DFT results

According to r2SCAN meta-GGA, ScZr4Ti [C2/c] has an interband part of Im ε(ω) at a photon energy of 0.5 eV of 81, an interband part of Im ε(ω) at a photon energy of 0.75 eV of 63, an interband part of Im ε(ω) at a photon energy of 1 eV of 44, an interband part of Im ε(ω) at a photon energy of 1.25 eV of 40, an interband part of Im ε(ω) at a photon energy of 1.5 eV of 32 and an interband part of Im ε(ω) at a photon energy of 2 eV of 26. At the r2SCAN meta-GGA level, AgGa2S4 [P-42m] shows an interband part of Im ε(ω) at a photon energy of 0.5 eV of 5.3, an interband part of Im ε(ω) at a photon energy of 0.75 eV of 3.1, an interband part of Im ε(ω) at a photon energy of 1 eV of 2.4, an interband part of Im ε(ω) at a photon energy of 1.25 eV of 1.6, an interband part of Im ε(ω) at a photon energy of 1.5 eV of 1.2 and an interband part of Im ε(ω) at a photon energy of 2 eV of 1.6. At the r2SCAN meta-GGA level, La2Mg6Ag [C2/m] shows an interband part of Im ε(ω) at a photon energy of 3 eV of 9.5 and an interband part of Im ε(ω) at a photon energy of 5 eV of 4.8. According to r2SCAN meta-GGA, LaGa3 [C2/m] has an interband part of Im ε(ω) at a photon energy of 0.5 eV of 57, an interband part of Im ε(ω) at a photon energy of 0.75 eV of 40, an interband part of Im ε(ω) at a photon energy of 1 eV of 35, an interband part of Im ε(ω) at a photon energy of 1.25 eV of 33, an interband part of Im ε(ω) at a photon energy of 1.5 eV of 32 and an interband part of Im ε(ω) at a photon energy of 2 eV of 27. According to r2SCAN meta-GGA, hexagonal Sc₃AuAl₃Si₂ [P-62m, No. 189] has an interband part of Im ε(ω) at a photon energy of 0.5 eV of 46, an interband part of Im ε(ω) at a photon energy of 0.75 eV of 32, an interband part of Im ε(ω) at a photon energy of 1 eV of 29, an interband part of Im ε(ω) at a photon energy of 1.25 eV of 21, an interband part of Im ε(ω) at a photon energy of 1.5 eV of 21 and an interband part of Im ε(ω) at a photon energy of 2 eV of 20. At the r2SCAN meta-GGA level, tetragonal Y₄Mg₃Pd [P4/mmm, No. 123] shows an interband part of Im ε(ω) at a photon energy of 3 eV of 8.9 and an interband part of Im ε(ω) at a photon energy of 5 eV of 6.4. According to r2SCAN meta-GGA, La2Cu4AlSi3 [P-4m2] has an interband part of Im ε(ω) at a photon energy of 3 eV of 13 and an interband part of Im ε(ω) at a photon energy of 5 eV of 9.3. At the r2SCAN meta-GGA level, MgPd6Bi [P4/mmm] shows an interband part of Im ε(ω) at a photon energy of 0.5 eV of 31, an interband part of Im ε(ω) at a photon energy of 0.75 eV of 32, an interband part of Im ε(ω) at a photon energy of 1 eV of 40, an interband part of Im ε(ω) at a photon energy of 1.25 eV of 44, an interband part of Im ε(ω) at a photon energy of 1.5 eV of 40 and an interband part of Im ε(ω) at a photon energy of 2 eV of 27. At the r2SCAN meta-GGA level, rhombohedral Y₃MgSc₃S₈ [R-3m, No. 166] shows an interband part of Im ε(ω) at a photon energy of 3 eV of 0.40 and an interband part of Im ε(ω) at a photon energy of 5 eV of 6.4. At the r2SCAN meta-GGA level, rhombohedral Cu₃ZnSi [R-3m, No. 166] shows an interband part of Im ε(ω) at a photon energy of 0.5 eV of 68, an interband part of Im ε(ω) at a photon energy of 0.75 eV of 49, an interband part of Im ε(ω) at a photon energy of 1 eV of 47, an interband part of Im ε(ω) at a photon energy of 1.25 eV of 63, an interband part of Im ε(ω) at a photon energy of 1.5 eV of 57 and an interband part of Im ε(ω) at a photon energy of 2 eV of 20. At the r2SCAN meta-GGA level, monoclinic ScNbCo [C2/m, No. 12] shows an interband part of Im ε(ω) at a photon energy of 0.5 eV of 75, an interband part of Im ε(ω) at a photon energy of 0.75 eV of 49, an interband part of Im ε(ω) at a photon energy of 1 eV of 37, an interband part of Im ε(ω) at a photon energy of 1.25 eV of 31, an interband part of Im ε(ω) at a photon energy of 1.5 eV of 27 and an interband part of Im ε(ω) at a photon energy of 2 eV of 25. According to r2SCAN meta-GGA, Ca4Ga3Ge [Pmm2] has an interband part of Im ε(ω) at a photon energy of 0.5 eV of 16, an interband part of Im ε(ω) at a photon energy of 0.75 eV of 11, an interband part of Im ε(ω) at a photon energy of 1 eV of 14, an interband part of Im ε(ω) at a photon energy of 1.25 eV of 17, an interband part of Im ε(ω) at a photon energy of 1.5 eV of 17 and an interband part of Im ε(ω) at a photon energy of 2 eV of 18. At the r2SCAN meta-GGA level, orthorhombic Hf₄Ni₃Cu [Pmm2, No. 25] shows an interband part of Im ε(ω) at a photon energy of 0.5 eV of 70, an interband part of Im ε(ω) at a photon energy of 0.75 eV of 54, an interband part of Im ε(ω) at a photon energy of 1 eV of 42, an interband part of Im ε(ω) at a photon energy of 1.25 eV of 34, an interband part of Im ε(ω) at a photon energy of 1.5 eV of 26 and an interband part of Im ε(ω) at a photon energy of 2 eV of 18. According to r2SCAN meta-GGA, L12-ordered Cu₃Ag has an interband part of Im ε(ω) at a photon energy of 3 eV of 6.0 and an interband part of Im ε(ω) at a photon energy of 5 eV of 4.9. According to r2SCAN meta-GGA, cubic BiPdS [P2₁3, No. 198] has an interband part of Im ε(ω) at a photon energy of 3 eV of 17 and an interband part of Im ε(ω) at a photon energy of 5 eV of 6.3. At the r2SCAN meta-GGA level, Y3Mg3RhIrCu [P-6] shows an interband part of Im ε(ω) at a photon energy of 3 eV of 11 and an interband part of Im ε(ω) at a photon energy of 5 eV of 4.5. At the r2SCAN meta-GGA level, tetragonal HfZr₂Ru₅Si₂ [P4/mbm, No. 127] shows an interband part of Im ε(ω) at a photon energy of 3 eV of 21 and an interband part of Im ε(ω) at a photon energy of 5 eV of 14. According to r2SCAN meta-GGA, CaPdGe [Pnma] has an interband part of Im ε(ω) at a photon energy of 3 eV of 11 and an interband part of Im ε(ω) at a photon energy of 5 eV of 7.0. According to r2SCAN meta-GGA, Sr2Mg3 [Fdd2] has an interband part of Im ε(ω) at a photon energy of 0.5 eV of 102, an interband part of Im ε(ω) at a photon energy of 0.75 eV of 48, an interband part of Im ε(ω) at a photon energy of 1 eV of 28, an interband part of Im ε(ω) at a photon energy of 1.25 eV of 17, an interband part of Im ε(ω) at a photon energy of 1.5 eV of 11 and an interband part of Im ε(ω) at a photon energy of 2 eV of 5.2. According to r2SCAN meta-GGA, orthorhombic HfCoRhCu [Pmmm, No. 47] has an interband part of Im ε(ω) at a photon energy of 0.5 eV of 20, an interband part of Im ε(ω) at a photon energy of 0.75 eV of 19, an interband part of Im ε(ω) at a photon energy of 1 eV of 18, an interband part of Im ε(ω) at a photon energy of 1.25 eV of 20, an interband part of Im ε(ω) at a photon energy of 1.5 eV of 24 and an interband part of Im ε(ω) at a photon energy of 2 eV of 34. At the r2SCAN meta-GGA level, orthorhombic NbCoPd [Cmcm, No. 63] shows an interband part of Im ε(ω) at a photon energy of 0.5 eV of 41, an interband part of Im ε(ω) at a photon energy of 0.75 eV of 36, an interband part of Im ε(ω) at a photon energy of 1 eV of 30, an interband part of Im ε(ω) at a photon energy of 1.25 eV of 27, an interband part of Im ε(ω) at a photon energy of 1.5 eV of 33 and an interband part of Im ε(ω) at a photon energy of 2 eV of 30. At the r2SCAN meta-GGA level, tetragonal Zr₂Co₂Pt [P4/mbm, No. 127] shows an interband part of Im ε(ω) at a photon energy of 0.5 eV of 60, an interband part of Im ε(ω) at a photon energy of 0.75 eV of 44, an interband part of Im ε(ω) at a photon energy of 1 eV of 37, an interband part of Im ε(ω) at a photon energy of 1.25 eV of 31, an interband part of Im ε(ω) at a photon energy of 1.5 eV of 31 and an interband part of Im ε(ω) at a photon energy of 2 eV of 23. At the r²SCAN+U level, Sr2ZnFeO6 [Fm-3m] shows an interband part of Im ε(ω) at a photon energy of 0.5 eV of 8.5, an interband part of Im ε(ω) at a photon energy of 0.75 eV of 3.2, an interband part of Im ε(ω) at a photon energy of 1 eV of 1.4, an interband part of Im ε(ω) at a photon energy of 1.25 eV of 1.0, an interband part of Im ε(ω) at a photon energy of 1.5 eV of 6.3 and an interband part of Im ε(ω) at a photon energy of 2 eV of 8.8. At the r2SCAN meta-GGA level, orthorhombic Ca₂Ag₄In₅ [Immm, No. 71] shows an interband part of Im ε(ω) at a photon energy of 3 eV of 9.3 and an interband part of Im ε(ω) at a photon energy of 5 eV of 3.3.